H-terminated Si(100)-(2×1) with one H per dimer atom, reaction Si-H* + AlEt3 → Si-AlEt2* + C2H6 (ligand exchange on a hydrogen-ended surface), surface supercell of 1.18 nm² by ωB97M-V//r2SCAN+rVV10 with a CCSD(T) cluster correction (remark: not checked against measurements) -> Ea (relative to the adsorbed state) 1.08 eV, ΔE‡ measured from the infinitely separated reactants 0.30 eV, reverse barrier from the adsorbed products 1.55 eV, maximum uphill energy along the full pathway through desorption, from any state to any later one 1.08 eV
non-crystalline In–Ga–Zn oxide with [In]:[Ga]:[Zn] = 5:1:6, Zn atom (bonded to 4 O and 1 H; to 4 O without the defect; 1.80 Å from the defect) at interstitial H (charge -1; as H on metal; nearest metals Zn at 1.7 Å, Zn at 1.8 Å, Zn at 2.7 Å, Zn at 3.1 Å and Zn at 3.2 Å) by r²SCAN (remark: not checked against measurements; a learned potential made the glass; usually not the lowest form at this charge; without the cell's charged background, about 0.2 eV higher per unit of positive charge; with the core hole its sign may differ) -> initial-state chemical shift of the Zn 1s binding energy from its mean in the defect-free film 0.39 eV, initial-state ΔBE(Zn 1s) vs. the same atom without the defect 0.10 eV
near-interface N dangling bond with two Si back bonds for Si3N4 on polar-oriented Al0.25Ga0.75N, 3.3 Å into the amorphous Si3N4 from interface 2, the N face, (000-1), of Al0.25Ga0.75N against Si3N4, total charge 0, reaction: N• + H2 → N-H + H by r2SCAN + transition-state theory with a kT/h prefactor (remark: one path at one site in one model; the released atom ends up bonded, not free; more than one step, with one saddle converged; the reactants have a lower arrangement; not checked against measurements) -> decadic logarithm of the forward rate constant in 1/s, corrected for zero-point energy, at 125 °C 9.5, decadic logarithm of the forward rate constant in 1/s, corrected for zero-point energy, at 400 °C 11.1
gas-phase dissociation InH(OMe)2⁺ (rearranged) → InH(OMe)⁺ + OCH3 by ωB97M-V//ωB97X-D3(BJ) (remark: not checked against measurements) -> dissociation energy (T = 0 K) 1.82 eV
baddeleyite-type HfO2, complex formed by a silicon substitutional on hafnium and a tungsten substitutional on hafnium, charge +2, C1 symmetry, local vibrational mode: the 2nd highest of 2, mainly a stretch of O-Si by r²SCAN (remark: its lab check passed, but had no case like this) -> harmonic wavenumber 870 cm⁻¹, harmonic frequency with the defect's ²⁸Si replaced by ³⁰Si 864 cm⁻¹, ω_harm (¹⁶O→¹⁸O, one O at 1.66 Å from defect Si) 844 cm⁻¹
amorphous ternary oxide containing gallium and zinc in a mole ratio of 1 to 5, Zn atom (neighbours O at 1.90, 1.96, 2.01 and 2.10 Å; nearest metal Ga at 2.95 Å; 2.63 Å from the defect) at interstitial H (charge +1; as a hydroxyl; nearest metals Zn at 2.4 Å, Zn at 2.6 Å, Zn at 2.6 Å, Zn at 3.0 Å and Ga at 3.0 Å) by r²SCAN (remark: not checked against measurements; a learned potential made the glass; without the cell's charged background, about 0.2 eV higher per unit of positive charge; with the core hole its sign may differ) -> initial-state chemical shift of the Zn 1s binding energy from its mean in the defect-free film -0.06 eV, initial-state ΔBE(Zn 1s) vs. the same atom without the defect 0.60 eV
Si-doped Mo(111) (one substitutional dopant, site 0.7 Å below the surface) by rev-vdW-DF2 -> Si height above the topmost atoms of the clean surface -0.74 angstrom, off-center displacement of Si 0.01 angstrom, d_min(Si–Mo) 2.67 angstrom, Bader charge on Si -0.52 e, largest shift in a host atom's position 0.06 angstrom
t-phase HfO2 (P42/nmc) with 6.25% Bi (cation-site basis) and 1.56% compensating O vacancies (O-site basis), zero stress, one Hf30Bi2O63 special quasirandom structure (SQS) by GGA-PBEsol (remark: not checked against measurements; the tetragonal cell is distorted, and is tetragonal only on average) -> theoretical band gap Eg (counting any defect levels) 3.35 eV